Calculated properties

We ran DD-PBE0 on HSE06 geometries on a vacancy of O next to a vacancy of O in hexagonal La2O3 in P-3m1 (charge -3, spin 3/2, on the O site with 4 La at a mean 2.39 Å and the O site with 4 La at a mean 2.39 Å, about C2h symmetry, nucleus: La with 6 O at 2.37 to 2.84 Å, 3.72 Å from the atom with the most spin, mean of 4 alike) (remark: hardly checked against measurements for such a metal; the ground state is unsure; the orbital term is left out, and may be large; the isotropic part lacks core polarization) and found that its isotropic HFCC for lanthanum-139 is 12.3 MHz and its axial component T of the ¹³⁹La A-tensor (A∥ = a_iso + 2T) is -3.74 MHz.
When sphalerite-type GaN with B occupying 12.5% of the cation sublattice (fully relaxed, single Ga42B6N48 SQS) is calculated with PBEsol (remark: not checked against measurements), the energy difference from the wurtzite phase, E − E_wurtzite is -1.1 meV per formula unit.
When an excess Li atom in non-crystalline Ti37Al27C36 (initially placed in the largest voids and relaxed, averaged over sites) is calculated with r²SCAN (remark: a learned potential made the glass), the m_Li at the local minimum is 0.0 μ_B and the separation of the lithium atom from its closest neighbor in the relaxed state is 2.11 Å.
When boron-doped AlN, hexagonal BN-like polymorph with planarity enforced, 16.7% cation-site doping (pinned to the wurtzite polymorph's (0001) surface mesh, biaxial in-plane strain of -3%, cation disorder from a single Al40B8N48 SQS) is calculated with r2SCAN+rVV10, the ECN(Al) is 3.4, the average first-shell bond length of Al is 1.802 Å, the ECN(B) is 3.0, the average first-shell bond length of B is 1.460 Å, the ECN(N) is 2.8 and the average first-shell bond length of N is 1.686 Å.
When a Zn atom (bonded to 4 O at 1.91 to 2.01 Å) (the higher in coupling of 2 such) in a-InGaZnO4 cooled at a rate of 3 × 10¹² K/s (pristine structure from quench run 8) is calculated with HSE06 on r2SCAN geometries (remark: such values missed their lab check; a learned potential made the glass), the ⁶⁷Zn NQCC (C_Q) is 17.1 MHz.
When an intermediate of the gas-phase ligand exchange Mo(N(CH3)2)4 + SiH2Cl2 → Mo(N(CH3)2)3Cl + SiH2ClN(CH3)2 (off-path singlet with both the original and the newly formed bonds) is calculated with PW6B95-D3(BJ)//ωB97X-D3(BJ) (remark: not checked against measurements), the enthalpy minus the summed enthalpies of the isolated reactants, all at 298 K is -34.7 kJ/mol.
When C at the hcp Ru Σ13 (31-40)[0001] symmetric tilt boundary (area per solute atom of 0.83 nm²) is calculated with r²SCAN (remark: not checked against measurements; the host has moments that may be an artifact), the free-surface segregation energy, ΔE_seg^FS, relative to interstitial solute in bulk Ru, for the lowest-energy site on either fracture surface (negative = segregation favored) is -1.62 eV.
We ran BEEF-vdW on rescaled rev-vdW-DF2 geometries on the Al-terminated Al3Ta(110) surface with one Al atom at 4.0 Å depth replaced by Br (remark: the same calculation in rev-vdW-DF2 missed its lab check on pure metals) and found that its substitution energy of Br for Al (Br referenced to gas-phase HBr minus ½ H2, Al to solid Al) is 4.25 eV.
When the gas-phase ion-pair formation e⁻ + BMe2(OEt) → BMe(OEt)⁺ + CH3⁻ + e⁻ is calculated with B2GP-PLYP-D3(BJ)//ωB97X-D3(BJ) (remark: not checked against measurements), the thermochemical threshold Eth(0 K) is 9.81 eV.
When a substitutional lead impurity at the hafnium site (PbHf) in monoclinic hafnium oxide in P21/c (net magnetization 0 μB (q = 0), 1 μB (q = -1)) is calculated with HSE06 (remark: one charge is never the lowest (negative U); the host also self-traps holes; such barriers missed their lab check, and real ones can be far lower), the classical hole-capture energy barrier from the crossing of the configuration-coordinate curves, initial charge -1 is 1.31 eV and the Eb (Marcus), hole capture, q = -1 is 1.02 eV.
We ran r2SCAN+rVV10 on pyridine adsorbed on amorphous SiO2 with 4.1 OH per nm² (0.69 intact molecules per nm²) (remark: this method missed its lab check; one small patch, and a learned potential made the glass; the surface is metastable, as it has a lower form) and found that its adsorption energy, negative when adsorption is favourable is -1.17 eV.
We ran r2SCAN-D4//ωB97X-D3(BJ) on gaseous Mo(CO)4(NMe3) (name: tetracarbonyl(trimethylamine)molybdenum) (remark: not checked against measurements) and found that its IE_v is 7.56 eV, its adiabatic ionization energy (AIE) including structural rearrangement of the cation is 7.32 eV, its vertical first electron affinity is 0.91 eV, its adiabatic EA is 1.28 eV and its VDE (anion) is 1.51 eV.
When a 7-layer stack of MoSe2 in AbA BcB CaC AbA BcB CaC AbA stacking (sites lettered from the bottom, anions in capitals) is calculated with rev-vdW-DF2 with spin-orbit coupling (remark: not checked against measurements), the theoretical E_gap is 0.73 eV.
We ran ωB97M-V//ωB97X-D3(BJ) on the gas-phase dissociation ZrF2Cl2⁻ → ZrFCl2 + F⁻ (remark: not checked against measurements) and found that its energy change on dissociation at 0 K is 4.40 eV.
When the reaction Mo(NtBu)2(NMe2)2 → Mo(NtBu)2(NMe2)* + NMe2* (Mo(NtBu)2(NMe2)2 = bis(tert-butylimido)bis(dimethylamido)molybdenum) at a full inhibitor layer of aniline (bound by aniline → C6H6N* + ½ H2; 2.0 per nm²) on bare tungsten(110) (simulation cell cross-section 1.48 nm²) is calculated with optB88-vdW//r2SCAN+rVV10 (remark: not checked against measurements; an unconfirmed saddle), the transition-state energy referenced to the reactants at infinite separation is 0.09 eV, the ΔE‡ (from the adsorbed state) is 1.36 eV and the change in transition-state energy on inhibition, inhibited minus uninhibited, most favourable site on each surface is 4.88 eV.
We ran detailed balance with unit sticking on r2SCAN+rVV10//rev-vdW-DF2 on SiH3Cl adsorbed on Si-terminated ZrSi2(021) (axes c < a < b) (remark: the same calculation in rev-vdW-DF2 missed its lab check on binding energies) and found that its log10 of the desorption rate constant in s⁻¹ at 200 °C is 11.0, its log10 of the desorption rate constant in s⁻¹ at 300 °C is 11.8 and its log10 of the desorption rate constant in s⁻¹ at 400 °C is 12.3.
When the band of the Si-H stretch of SiH bonded to three Si (2 modes per cell) at the reacting site before the step SiH2Cl2(g) → SiHCl2* + H* (at two neighbouring top atoms (bare Si and bare Si)) on otherwise H-terminated Si(111) (supercell cross-section 1.2 nm²) is calculated with PBEsol (remark: not checked against measurements), the infrared intensity I⊥ (per cell, field perpendicular to the surface plane) is 21 km/mol.
When an intermediate in the gas-phase ligand-exchange reaction AlH(CH3)2 + Al(C2H5)3 → Al(C2H5)(CH3)2 + AlH(C2H5)2 (S = 0, new bonds formed and old bonds not yet broken) is calculated with ωB97X-D3(BJ), the r(Al–H) for the bond made in the reaction is 1.73 Å and the Al-H Mayer bond order (bond formed by the reaction) is 0.46.
When the four-layer cubic inclusion on (0001) in osmium in P63/mmc (two-interface total) is calculated with RPBE on r2SCAN geometries (remark: not checked against measurements), the planar fault energy is 1455 mJ/m².
When the gas-phase ligand-exchange reaction ZrF4 + SiH2Cl2 → ZrClF3 + SiH2ClF is calculated with transition-state theory with Eckart tunneling on ωB97M-V//ωB97X-D3(BJ) (remark: not checked against measurements), the log10 rate constant (cm3 molecule-1 s-1, 100 °C, high-P limit) is -18.7, the log10 rate constant (cm3 molecule-1 s-1, 200 °C, high-P limit) is -17.7, the log10 rate constant (cm3 molecule-1 s-1, 300 °C, high-P limit) is -17.1 and the log10 rate constant (cm3 molecule-1 s-1, 400 °C, high-P limit) is -16.6.
We ran r²SCAN on F on O's site in amorphous In-Ga-Zn oxide (In:Ga:Zn = 2:2:1) (at an O site originally bonded to Zn at 1.98 Å, Zn at 1.99 Å, In at 2.13 Å, In at 2.33 Å) (remark: a learned potential made the glass; not checked against measurements; one site in one model; in a larger cell the conduction band may take its electrons) and found that its (+/−) charge transition level below the CBM is -0.56 eV.
When a substitutional gallium impurity at the tantalum site (GaTa) in B1 tantalum carbide is calculated with PBEsol (remark: not checked against measurements), the change in defect formation energy at -1.5% volumetric strain under hydrostatic deformation is -25 meV, the change in defect formation energy at +1.5% volumetric strain under hydrostatic deformation is 17 meV, the change in defect formation energy at -2% biaxial strain in the (001) plane is -113 meV, the change in defect formation energy at +2% biaxial strain in the (001) plane is -9 meV, the strain-induced shift in formation energy, uniaxial stress along [100], ε = -1% is -18 meV and the strain-induced shift in formation energy, uniaxial stress along [100], ε = +1% is 1 meV.
We ran LAK on r2SCAN geometries on an O atom (bonded to 2 In and 2 Ga at 1.89 to 2.30 Å) in a-In–Ga–Zn–O with cation ratio In:Ga:Zn = 4:2:3 (pristine structure from quench run 1) (remark: such values missed their lab check; a learned potential made the glass) and found that its ¹⁷O quadrupole coupling constant (C_Q) is 3.16 MHz.
When an O atom (of a hydroxyl; neighbours In at 2.11 Å (which has 6 O), In at 2.13 Å (6 O); H at 0.973 Å; 0.97 Å from the defect) at interstitial H (charge +1; as a hydroxyl; nearest metals In at 2.6 Å, In at 2.6 Å, Ga at 2.7 Å, In at 3.1 Å and Zn at 3.2 Å) in amorphous In-Ga-Zn oxide (In:Ga:Zn = 10:1:1) is calculated with r2SCAN ΔSCF (remark: a learned potential made the glass; without the cell's charged background, about 0.2 eV higher per unit of positive charge), the O 1s XPS binding energy shift vs. the mean over O atoms in the defect-free film is 2.13 eV.